We ran PBE on orthorhombic SnSiO₄ (Cmmm) (+0.5% (001) biaxial strain) and found that its calculated direct band gap is 2.087 eV.